{"compound": "hexagonal BaAg₅(101̄0) on tetragonal WB(112)", "method": "r²SCAN+rVV10", "work of separation W_sep [J/m²]": 1.92, "smallest cross-interface atomic separation [angstrom]": 2.30, "work function of the film minus that of the substrate [eV]": -0.700}
{"compound": "P-4m2 AlInP2(100) [zincblende (110)] on F-43m BeS(110)", "method": "r²SCAN+rVV10", "work of separation W_sep [J/m²]": 0.301, "smallest cross-interface atomic separation [angstrom]": 2.16, "potential step due to the interface dipole [eV]": 0.383}
{"compound": "P42/mnm GeO2(101) on P63mc BeO(10-10)", "method": "r²SCAN+rVV10", "work of separation W_sep [J/m²]": 1.75, "smallest cross-interface atomic separation [angstrom]": 1.59, "potential step due to the interface dipole [eV]": 0.661}
{"compound": "bcc Na(110) on tetragonal Mo₅Ge₃(110)", "method": "r²SCAN+rVV10", "work of separation W_sep [J/m²]": 1.39, "smallest cross-interface atomic separation [angstrom]": 2.85, "work function of the film minus that of the substrate [eV]": -1.97}
{"compound": "TiN(001)/anatase-structured TiO₂(001) interface", "method": "r²SCAN+rVV10", "remark": "this method failed a lab check: a work of adhesion's change between two substrates", "work of separation W_sep [J/m²]": 1.45, "work of adhesion (capped at twice the metal surface energy) [J/m²]": 1.45, "equilibrium wetting angle θ_eq [°]": 101}
{"compound": "cubic CdSe(110) on tetragonal Ba₂OTe(001)", "method": "r²SCAN+rVV10", "work of separation W_sep [J/m²]": 0.353, "smallest cross-interface atomic separation [angstrom]": 2.91, "potential step due to the interface dipole [eV]": 1.52}
{"compound": "cubic TiCoSb(100) on tetragonal BaTiO₃(100), coincidence cell 3", "method": "r²SCAN+rVV10", "work of separation W_sep [J/m²]": 1.88, "smallest cross-interface atomic separation [angstrom]": 1.79, "potential step due to the interface dipole [eV]": -0.519}
{"compound": "bcc Li(110) on WC-type ZrTe(101̄0), coincidence cell 4", "method": "r²SCAN+rVV10", "work of separation W_sep [J/m²]": 1.23, "smallest cross-interface atomic separation [angstrom]": 2.63, "work function of the film minus that of the substrate [eV]": -1.30}